First-principles data

r2SCAN+U predicts that iron molybdenum oxide (Fe2MoO6) in I41md, #109 has a largest atomic moment of 3.96 μB, a magnetisation of 0.00 T and a lead of parallel spins over the best other order of -125 meV per magnetic atom.
r2SCAN+U gives nickel manganese fluoride (NiMnF4) in I41md, #109 a largest atomic moment of 4.21 μB, a magnetisation of 0.00 T and a lead of parallel spins over the best other order of -25 meV per magnetic atom.